Computed values

Calculations on a-Si0.63Sr0.21K0.16Ox with r2SCAN+rVV10 (remark: a learned potential made the glass; this method failed its lab check; its conductivities tend to be low) yield a Allen-Feldman thermal conductivity (600 K) of 0.756 W/(m K).

Calculations on amorphous As30Se45Te25 with r2SCAN+rVV10 (remark: a learned potential made the glass; this method failed its lab check; its conductivities tend to be low) yield a Allen-Feldman thermal conductivity (100 K) of 0.126 W/(m K), a Allen-Feldman thermal conductivity (150 K) of 0.132 W/(m K), a Allen-Feldman thermal conductivity (200 K) of 0.134 W/(m K), a Allen-Feldman thermal conductivity (250 K) of 0.136 W/(m K), a Allen-Feldman thermal conductivity (400 K) of 0.137 W/(m K) and a Allen-Feldman thermal conductivity (500 K) of 0.137 W/(m K).

With r2SCAN+rVV10, we obtain for amorphous Sb16As14Se70 (remark: a learned potential made the glass; this method failed its lab check; its conductivities tend to be low) a Allen-Feldman thermal conductivity (100 K) of 0.134 W/(m K), a Allen-Feldman thermal conductivity (150 K) of 0.140 W/(m K), a Allen-Feldman thermal conductivity (200 K) of 0.143 W/(m K), a Allen-Feldman thermal conductivity (250 K) of 0.144 W/(m K), a Allen-Feldman thermal conductivity (400 K) of 0.146 W/(m K) and a Allen-Feldman thermal conductivity (500 K) of 0.146 W/(m K).

With r2SCAN+rVV10, we obtain for amorphous Si25Sb10As7Se58 (remark: a learned potential made the glass; this method failed its lab check; its conductivities tend to be low) a Allen-Feldman thermal conductivity (100 K) of 0.123 W/(m K), a Allen-Feldman thermal conductivity (150 K) of 0.132 W/(m K), a Allen-Feldman thermal conductivity (200 K) of 0.137 W/(m K), a Allen-Feldman thermal conductivity (250 K) of 0.141 W/(m K), a Allen-Feldman thermal conductivity (400 K) of 0.145 W/(m K) and a Allen-Feldman thermal conductivity (500 K) of 0.146 W/(m K).

Calculations on an amorphous solid of 5.0% Ga, 25.0% Ge, 70.0% Se by atoms with r2SCAN+rVV10 (remark: a learned potential made the glass; this method failed its lab check; its conductivities tend to be low) yield a Allen-Feldman thermal conductivity (600 K) of 0.153 W/(m K).

Calculations on amorphous Al74Si18Y8 oxide with r2SCAN+rVV10 (remark: a learned potential made the glass; this method failed its lab check; its conductivities tend to be low) yield a Allen-Feldman thermal conductivity (100 K) of 0.498 W/(m K), a Allen-Feldman thermal conductivity (150 K) of 0.766 W/(m K), a Allen-Feldman thermal conductivity (200 K) of 0.969 W/(m K), a Allen-Feldman thermal conductivity (250 K) of 1.12 W/(m K), a Allen-Feldman thermal conductivity (400 K) of 1.37 W/(m K) and a Allen-Feldman thermal conductivity (500 K) of 1.45 W/(m K).

Calculations on amorphous tin gallium indium oxide (Sn0.71Ga0.21In0.08O1.855) with r2SCAN+rVV10 (remark: a learned potential made the glass; this method failed its lab check; its conductivities tend to be low) yield a Allen-Feldman thermal conductivity (100 K) of 0.447 W/(m K), a Allen-Feldman thermal conductivity (150 K) of 0.601 W/(m K), a Allen-Feldman thermal conductivity (200 K) of 0.710 W/(m K), a Allen-Feldman thermal conductivity (250 K) of 0.787 W/(m K), a Allen-Feldman thermal conductivity (400 K) of 0.909 W/(m K) and a Allen-Feldman thermal conductivity (500 K) of 0.946 W/(m K).

With r2SCAN+rVV10, we obtain for a-Ge–Sb–S (44 at.% Ge, 20 at.% Sb and 36 at.% S) (remark: a learned potential made the glass; this method failed its lab check; its conductivities tend to be low) a Allen-Feldman thermal conductivity (600 K) of 0.214 W/(m K).